Computed values

When the chlorine–oxygen-vacancy complex in the vicinity of the Si(001)–Al2O3 interface (a-Al2O3, 0.2 Å from interface 1 = upper Si(001) surface in contact with Al2O3) is calculated with HSE06 (remark: one site in one model; not checked against measurements), the ΔE_pass (molecular Cl2 reference, E_F at Si midgap, negative if exothermic) is -0.22 eV and the defect passivation energy with HCl as the reactant and 1/2 H2 as the byproduct (Fermi energy at the center of the silicon bandgap, negative if exothermic) is 0.76 eV.